MFM capacitor at 0 V (ferroelectric: tetragonal P4mm BaTiO3 (001), both electrodes: Pt (001)), N = 17 cation planes, BaO-terminated, fcc Pt with the film's in-plane lattice constant, sharp-interface single-domain model, La on all terminal cation sites of the top interface, P oriented from the top interface toward the bottom / RPBE on r²SCAN+rVV10 geometries (remark: not checked against measurements) / change in conduction band offset at the top electrode relative to the stoichiometric interface 0.42 eV
a shorted capacitor of polar (Pca21) Hf0.5Zr0.5O2 (111) between Pt(111) electrodes, 6 cation planes thick, ordered alloy, fcc Pt strained to fit the film, abrupt single-domain model, polarization counted from cubic fluorite, with 1/2 O removed for each outermost cation at its top interface, polarized away from the top interface / RPBE on r²SCAN+rVV10 geometries (remark: not checked against measurements; an electrode reconstructed in the reference capacitor) / change in conduction band offset at the top electrode relative to the stoichiometric interface -0.26 eV
short-circuited Mo(110)/HfO2(001)/Mo(110) capacitor with a polar Pca2_1 film, 8 cation planes thick, bcc Mo strained to fit the film, abrupt single-domain model, polarization counted from cubic fluorite, with 1 O added for each outermost cation at its top interface, polarized toward the top interface / TASK on r²SCAN+rVV10 geometries (remark: not checked against measurements) / change in conduction band offset at the top electrode relative to the stoichiometric interface -0.48 eV